First-principles data

When an Ag₂Y₃La(110) slab in P4/mmm (10.1 Å film) is calculated with MACE-MPA-0 (machine-learned potential), the specific surface energy is 0.81 J/m^2.
We ran mBEEF on RbIrPoO6 in P312 and found that its largest single-site spin moment (m_max) is 1.079 μ_B.
We ran HSE06 on an AlPt₄Sc₂Si(010) slab in Amm2 (8.8 Å film) and found that its mean density of states in a window of roughly ±0.2 eV centred on E_F is 0.305 states/eV per atom.
We ran PBEsol on RuCaBa₂O₆ in I4/m (remark: not the ground state) and found that its cell parameter a is 5.845 Å and its length of lattice vector c is 8.310 Å.
When a MoZr₂HfC₄(010) slab in C2/m (4.8 Å film) is calculated with PET-OMat-S (machine-learned potential), the specific surface energy is 2.94 J/m^2.
We ran r2SCAN on a Ta atom occupying a Hf lattice site in SnRhIrHf in I-4m2 (1 in 8) and found that its energy of substitution is 1.48 eV.
We ran HSE06 on barium metatantalate (BaTa₂O₆) in C2/m and found that its calculated maximum gap around the Fermi energy is 5.623 eV and its calculated HOMO-LUMO gap is 5.623 eV. Experimentally, BaTa2O6 (orthorhombic) has a band gap of 4.1 eV.
We ran r2SCAN on SnAu₂BaS₄ in I222 and found that its volume is 26.8 Å³/atom.
When a neutral O vacancy (6-fold site) in Sr2RuZnO6 in I4/m (40-atom cell) is calculated with HSE06, the mean density of states in a window of roughly ±0.4 eV centred on E_F is 0.178 states/eV per atom, the spin polarisation of the electronic states near the Fermi level is 91.50 %, the total magnetization of the cell is 10 μ_B and the largest single-site spin moment (m_max) is 1.768 μ_B.
When ZrVN2 in P4/mmm is calculated with HSEsol, the largest single-site spin moment (m_max) is 1.888 μ_B.
When the neutral O self-interstitial in Ti₃TaSr₄O₁₂ in Im-3m (40-atom cell) is calculated with r2SCAN, the max. displacement of host atoms is 0.698 Å.
We ran r²SCAN+SOC on the (100) surface of beta-MoGe2 in I4/mmm (9.9 Å film) and found that its vacuum work function is 4.70 eV.